{"compound": "ZrSSe", "space_group": "P-6m2", "system": "Cl substituting for Se, 1 in 8", "method": "PBE+D3(BJ)", "density of states within about 0.4 eV of the Fermi level [states/eV per atom]": 0.334}
{"compound": "Nb₄C₃Si MAX phase", "system": "Hf dopant on a Nb site (3-fold site), 12.5% Hf-doped", "method": "PBEsol", "remark": "doubtful", "density of states within about 0.4 eV of the Fermi level [states/eV per atom]": 0.358}
{"compound": "IrTiO₄", "space_group": "Cmmm", "system": "neutral Ir vacancy, 24 atoms per supercell", "method": "PBE", "density of states within about 0.4 eV of the Fermi level [states/eV per atom]": 0.526}
{"compound": "Rb", "space_group": "Im3̄m", "system": "substitutional Na impurity, 1 of 32 replaced", "method": "PBE", "density of states within about 0.4 eV of the Fermi level [states/eV per atom]": 0.895}
{"compound": "NaCl-type LaSb", "system": "Hf dopant on a La site, 1 of 16 replaced", "method": "PBEsol", "density of states within about 0.4 eV of the Fermi level [states/eV per atom]": 0.207}
{"compound": "NbYC₂", "space_group": "R3̄m", "method": "PBE", "density of states within about 0.4 eV of the Fermi level [states/eV per atom]": 0.195}
{"compound": "NbTa₂N₃", "space_group": "P6̄2c", "system": "vanadium dopant on a Ta site (6-fold site), 25% V-doped", "method": "PBEsol+SOC", "density of states within about 0.4 eV of the Fermi level [states/eV per atom]": 0.173}
{"compound": "CsCl-type CaTl", "space_group": "Pm-3m", "method": "r²SCAN", "density of states within about 0.4 eV of the Fermi level [states/eV per atom]": 0.458}
{"compound": "WMo2SnTe8", "space_group": "Pm", "method": "PBE+D3(BJ)", "density of states within about 0.4 eV of the Fermi level [states/eV per atom]": 0.459}
{"compound": "Ge₃C", "space_group": "P4̄m2", "system": "P dopant on a C site, 1 of 8 replaced", "method": "PBEsol", "density of states within about 0.4 eV of the Fermi level [states/eV per atom]": 0.150}
{"compound": "rock-salt LuS", "method": "PBEsol", "density of states within about 0.4 eV of the Fermi level [states/eV per atom]": 0.398}
{"compound": "Ir₃WO₈", "space_group": "Cmmm", "system": "P dopant on an O site (site 1 of 3), 1 of 16 replaced", "method": "vdW-DF-cx", "density of states within about 0.4 eV of the Fermi level [states/eV per atom]": 0.397}
{"compound": "Ti4O5", "space_group": "I4/m", "system": "F substituting for O (5-fold site), 1 in 20", "method": "r²SCAN", "density of states within about 0.4 eV of the Fermi level [states/eV per atom]": 0.393}
{"compound": "CuAl2-type In₂Ag", "system": "Cd dopant on an In site, 25% Cd-doped", "method": "r²SCAN", "density of states within about 0.4 eV of the Fermi level [states/eV per atom]": 0.367}
{"compound": "Ge₇C", "space_group": "P4̄3m", "method": "LDA", "density of states within about 0.4 eV of the Fermi level [states/eV per atom]": 0.114, "shear modulus (Hill average) [GPa]": 53.24, "Young's modulus (Hill average) [GPa]": 133.2, "highest zone-centre vibration of the computed cell [cm⁻¹]": 515.3, "energy of mixing from C and Ge in the Fd-3m structure [meV/atom]": 307.9, "Poisson's ratio (Hill average)": 0.251}
{"compound": "NaCl-type SnAs", "system": "neutral Sn antisite on the As site, 32 atoms per supercell", "method": "LDA", "density of states within about 0.4 eV of the Fermi level [states/eV per atom]": 0.374}
{"compound": "NiCoSi₄", "space_group": "R3̄m", "system": "Ga dopant on a Co site, 1 of 4 replaced", "method": "SCAN", "density of states within about 0.4 eV of the Fermi level [states/eV per atom]": 0.254}
{"compound": "NiCoSr₂O₅", "space_group": "P4/mmm", "method": "WC", "density of states within about 0.4 eV of the Fermi level [states/eV per atom]": 0.681, "spin polarisation near the Fermi level [%]": -75.59, "largest spin moment on one atom [μB]": 2.204}
{"compound": "Sn₃Si₅", "space_group": "P3m1", "method": "PBEsol", "density of states within about 0.4 eV of the Fermi level [states/eV per atom]": 0.211}
{"compound": "Ba₂SbVO₆", "space_group": "Fm3̄m", "method": "r²SCAN", "remark": "doubtful", "density of states within about 0.4 eV of the Fermi level [states/eV per atom]": 0.345, "spin polarisation near the Fermi level [%]": 99.98}
{"compound": "Al₇Ga", "space_group": "Cmmm", "method": "PBE", "density of states within about 0.4 eV of the Fermi level [states/eV per atom]": 0.387}
{"compound": "half-Heusler BiPtLu", "system": "Ni dopant on a Pt site, 25% Ni-doped", "method": "PBEsol", "density of states within about 0.4 eV of the Fermi level [states/eV per atom]": 0.100}
{"compound": "Ta₈N₅", "space_group": "P4/mmm", "method": "PBE", "density of states within about 0.4 eV of the Fermi level [states/eV per atom]": 0.517}
{"compound": "ScZrHf₂Si₂Ge₂", "space_group": "Pm", "method": "PBEsol", "density of states within about 0.4 eV of the Fermi level [states/eV per atom]": 0.389, "energy of mixing from HfZrSiGe and HfScSiGe in the Pmn21 structure [meV/atom]": 0.697}
{"compound": "Al₂FeO₄ spinel", "system": "neutral Li interstitial, 28 atoms per supercell", "method": "r²SCAN", "remark": "doubtful", "density of states within about 0.4 eV of the Fermi level [states/eV per atom]": 0.183, "spin polarisation near the Fermi level [%]": -4.31}
{"compound": "Ti₂SeS", "space_group": "Imm2", "system": "neutral S vacancy, 32 atoms per supercell", "method": "r²SCAN", "density of states within about 0.4 eV of the Fermi level [states/eV per atom]": 0.396}
{"compound": "Fe₄LaP₁₂", "space_group": "Im3̄", "system": "Ru dopant on a Fe site, 25% Ru-doped", "method": "LDA", "density of states within about 0.4 eV of the Fermi level [states/eV per atom]": 0.253}
{"compound": "Zr₅HfN₆", "space_group": "P6̄m2", "method": "optB88-vdW", "density of states within about 0.4 eV of the Fermi level [states/eV per atom]": 0.284}
{"compound": "RuNiSi₄", "space_group": "P4/mmm", "method": "PBEsol", "density of states within about 0.4 eV of the Fermi level [states/eV per atom]": 0.336}
{"compound": "WVS4", "space_group": "P-6m2", "system": "neutral W vacancy, 24-atom cell", "method": "LDA", "density of states within about 0.4 eV of the Fermi level [states/eV per atom]": 0.706, "net spin moment of the cell [μB]": 0.003, "largest spin moment on one atom [μB]": 0.001}
{"compound": "HfTa2Ge6", "space_group": "C222", "system": "neutral Ta vacancy, 36-atom cell", "method": "LDA", "density of states within about 0.4 eV of the Fermi level [states/eV per atom]": 0.315}
{"compound": "Pb₂Pd", "space_group": "I4/mcm", "method": "r²SCAN", "density of states within about 0.4 eV of the Fermi level [states/eV per atom]": 0.450}